First-principles data

[GGA-PBE] Hf2ZrC2N [P3m1], tin-on-hafnium substitution (next to 6 C), +2.4% equibiaxial strain parallel to (0001), Sn doping level 12.5%: lattice constant a = 3.356 Å, lattice constant c = 7.939 Å, mean distance from the doped site to its 6 nearest neighbours = 2.393 Å, change in volume per atom = 0.129 %
[GGA-PBE] rhombohedral indium oxide: lattice constant a = 5.565 Å, lattice constant c = 14.72 Å, density = 7.007 g/cm³, mean distance to the nearest neighbour = 2.151 Å, mean distance from In to its 6 nearest neighbours = 2.218 Å; vs experimental value: a = 5.478, c = 14.51 Å (rhombohedral), density 7.3115 g/cm³ (α, corundum)
[GGA-PBEsol] Zr5Al2C3 [R-3m]: lattice constant a = 3.301 Å, lattice constant c = 51.43 Å
[GGA-PBE] MnNbAs2, (10-10) thin film, film thickness ~9 Å: lattice constant a = 3.569 Å, lattice constant b = 6.119 Å, mean distance to the nearest neighbour = 2.510 Å, height between the outermost atoms = 8.491 Å